Simulation summary

Calculations on Be2BrCl3 (Cm) with PET-OMAD-S+D3(BJ) (machine-learned potential) yield a ΔHf of -1.43 eV per atom.

With DFT (PBEsol), we obtain for a neutral magnesium antisite on the palladium site (Mg_Pd) in CsCl-type MgPd (Pm-3m, #221) (supercell of 32 atoms, under magnesium-rich conditions) a defect formation energy of 0.03 eV.

With PET-OMAD-S (machine-learned potential), we obtain for hexagonal ordered Pd6ZrGe0.5Si1.5 (P-6, #174) a B0 of 182 GPa.

With DFT (r2SCAN), we obtain for a (001)-oriented surface of monoclinic BiS2 (bismuth disulfide) (C2/m, #12) (22.0 Å thick film) a conduction band minimum below the vacuum level of 3.82 eV.